monoclinic Sn4Se3S in Cm, No. 8; LAK (remark: doubtful: it includes the strain energy of another functional's geometry); energy of mixing from SnS and SnSe in the P21/m structure 1.652 meV/atom